{"compound": "Ga4AlP2Sb3", "space_group": "Cm, No. 8", "method": "DFT-r2SCAN", "mean bond length at the Sb site for 4-fold coordination [angstrom]": 2.623}
{"compound": "Cs2SrCdBi2", "space_group": "P-4m2, No. 115", "system": "constrained to the Cs2SrMgBi2 lattice", "method": "DFT-HSE06", "remark": "without LO-TO splitting", "highest-frequency Γ mode without LO–TO splitting [cm^-1]": 136}
{"compound": "GeBi4Te7", "space_group": "P-3m1, No. 164", "system": "(0001) biaxial strain, ε = -3%", "method": "DFT (LDA)", "lowest zone-center optical phonon frequency (negative if imaginary) [cm^-1]": 18.52}
{"compound": "Ta2Sn", "space_group": "I4/mmm", "method": "DFT-PBEsol", "Debye temperature from elastic constants [K]": 315.2}
{"compound": "Sc2Pt4Cu2B", "space_group": "I4/mmm, No. 139", "method": "SevenNet-0 (machine-learned potential)", "remark": "without LO-TO splitting", "highest-frequency Γ mode without LO–TO splitting [cm^-1]": 449}
{"compound": "Cd4ZnHgSe6", "space_group": "P1, No. 1", "method": "evGW0@PBEsol", "calculated band gap [eV]": 0.95}
{"compound": "In4AlAs4Sb", "space_group": "R3m, No. 160", "method": "DFT-PBEsol", "bulk modulus B [GPa]": 54}
{"compound": "Y3Co2Ga", "space_group": "P4/mmm, No. 123", "system": "(001) biaxial strain, ε = -2.25%", "method": "DFT-r2SCAN", "remark": "without LO-TO splitting", "highest-frequency Γ mode without LO–TO splitting [cm^-1]": 188}
{"compound": "FrPtH", "space_group": "Cmcm, No. 63", "method": "BEEF-vdW", "remark": "without LO-TO splitting", "highest-frequency Γ mode without LO–TO splitting [cm^-1]": 1561}
{"compound": "CsCl-type CaPd", "space_group": "Pm-3m", "method": "TPSS", "mean atomic volume [Å³ per atom]": 21.6}
{"compound": "NiAu3", "space_group": "P4/mmm, No. 123", "system": "-4.5% biaxial (001) strain at constant perpendicular cell length", "method": "DFT-HSE06", "calculated band gap [eV]": 0.00}
{"compound": "Ga3AlP3Sb", "space_group": "Amm2, No. 38", "method": "DFT-PBEsol", "hole effective mass (harmonic mean over directions) [m_e]": 0.160, "Voigt–Reuss–Hill shear modulus [GPa]": 43.81, "Hill Young's modulus E_H [GPa]": 109.9, "Poisson's ratio from the Hill-averaged bulk and shear moduli": 0.254, "Vickers hardness (empirical model) [GPa]": 6.615}